Calculated properties

| formula | space group | system | theory | remark | total spin magnetic moment of the cell [Bohr magnetons] | max. atomic spin moment m_s [Bohr magnetons] |
|---|---|---|---|---|---|---|
| GeO8SiZr2 | Cmm2, no. 35 | neutral point defect Va_Zr (site 2 of 2), supercell of 24 atoms | DFT-PBE | - | 3.926 | 0.339 |
| GeO4Sn | Pmn2_1, no. 31 | neutral point defect Va_Sn, supercell of 24 atoms | mBJ | - | 4 | 0.782 |
| GeSi | P3m1, no. 156 | neutral point defect Va_Ge (next to 4 Ge), supercell of 24 atoms | DFT-PBEsol | doubtful | 0.222 | 0.050 |
| HfSe4Zr | P-3m1, no. 164 | neutral point defect Cu_i, supercell of 24 atoms | SCAN | doubtful | 0.013 | 0.002 |
| K2NbO6Ta | Pm, no. 6 | neutral point defect Va_O (site 5 of 5), supercell of 30 atoms | DFT-r2SCAN | doubtful | 0.166 | 0.035 |
| Se2Zr | P2_1/c, no. 14 | point defect Nb_Zr, x_Nb = 25% | DFT-PBEsol | doubtful: the moment doesn't fit the electron count, so bands are partly filled on this k-mesh | 0.812 | 0.413 |
| As2Fe | Pnnm, no. 58 | point defect Co_Fe, 1 of 8 replaced | DFT (LDA) | - | 0.956 | 0.396 |
| GaInP2 | R3m, no. 160 | point defect Hg_In (site 1 of 2), 1 of 8 replaced | DFT (LDA) | doubtful | 0.000 | 0.000 |
| YSc2In3N6 | P3m1 | neutral Sc vacancy (site 1 of 2), 36-atom cell | DFT-PBE | doubtful: the moment doesn't fit the electron count, so bands are partly filled on this k-mesh | 2.459 | 0.287 |
| MgGa2GeN4 | Pmm2 | Bi substituting for Ge, under +2% of biaxial strain in the (001) plane (on the ordered crystal's own axes), 1 in 4 | DFT-PBEsol | - | 0.926 | 0.166 |
| HfO4V | Pmn2_1, no. 31 | point defect W_V, 1 of 4 replaced | DFT-r2SCAN | - | 5 | 1.665 |
| GeMg2N4Si | Pc, no. 7 | neutral point defect Va_Mg (site 2 of 2), supercell of 32 atoms | DFT-PBE | - | 2 | 0.333 |
| Mn5O8 | C2/m, no. 12 | neutral point defect Va_Mn (site 1 of 3), supercell of 26 atoms | DFT-PBE | doubtful: this method may have relaxed the cell to another structure than the given one | 5 | 3.580 |
| CO4Si | I4_1md, no. 109 | point defect As_O (1-fold site), 1 of 16 replaced | DFT-PBEsol | - | 0.997 | 0.264 |
| CrLi2O4 | Cmcm, no. 63 | vanadium on the chromium site, x_V = 25% | AM05 | - | 0.993 | 0.201 |
| MgZn7O8 | Pm | Cu substituting for Zn (site 7 of 7), 7.14% Cu | DFT-PBE | - | 1 | 0.571 |
| Ag2GaInO4 | P-6m2, no. 187 | point defect N_O (site 2 of 4), x_N = 12.5% | PBE+D3(BJ) | - | 0.986 | 0.732 |
| Al2CTe | R3m, no. 160 | neutral point defect Al_Te, supercell of 64 atoms | DFT-r2SCAN | doubtful: the moment doesn't fit the electron count, so bands are partly filled on this k-mesh | 0.500 | 0.036 |
| I2Zn | - | point defect Se_I in a sheet, 1 of 24 replaced | DFT-PBEsol | - | 1 | 0.354 |
| Mo2Se5Te3W2 | P3m1, no. 156 | point defect Cl_Se (site 4 of 5), 1 of 15 replaced | rev-vdW-DF2 | doubtful | 0.366 | 0.068 |
| cubic AsIn | F-43m, no. 216 | neutral point defect Va_In, supercell of 32 atoms | PBE+D3 | doubtful: the moment doesn't fit the electron count, so bands are partly filled on this k-mesh | 1.683 | 0.209 |
| Ga3InS3Se | P3m1, no. 156 | point defect As_Se, 1 of 4 replaced | DFT (LDA) | doubtful | 0.335 | 0.078 |
| Mg2O5Zn3 | Cm, no. 8 | point defect Cu_Zn (site 3 of 3), 1 of 9 replaced | PBEsol+U | - | 1 | 0.713 |
| In2GeSiO7 | Cm | Al substituting for Ge, 1 in 4 | r2SCAN+rVV10 | - | 1 | 0.375 |
| C2SiSn | P6_3mc, no. 186 | point defect Bi_Sn, x_Bi = 12.5% | revPBE | doubtful: the moment doesn't fit the electron count, so bands are partly filled on this k-mesh | 0.565 | 0.095 |
| HfZrTi2O8 | I-4 | neutral Ti vacancy (site 1 of 2), 24-atom cell | DFT-PBEsol | - | 4 | 0.652 |
| LiC | Immm | neutral Li vacancy, 32-atom cell | revPBE+D3(BJ) | - | 0.997 | 0.051 |
| Li2S | Immm, no. 71 | point defect P_S, biaxial ε_∥ = +3.6% on (110), doping level 1/8 | DFT-PBEsol | - | 1 | 0.568 |
| Mg2SnSiN4 | I-4 | neutral Mg vacancy (site 1 of 2), 32-atom cell | revPBE | - | 2 | 0.484 |
| GeN8Si5 | Pm, no. 6 | neutral point defect Va_N (site 2 of 8), supercell of 28 atoms | PBE+D3(BJ) | - | 1 | 0.209 |
| Ga3AlO6 | R3 | Hg substituting for Ga (site 1 of 3), 1 in 12 | r2SCAN+D3(BJ) | - | 1 | 0.181 |
| Cd3S2Se2Zn | P3m1, no. 156 | point defect Ga_Zn, 1 of 4 replaced | DFT-PBEsol | doubtful: the moment doesn't fit the electron count, so bands are partly filled on this k-mesh | 0.670 | 0.165 |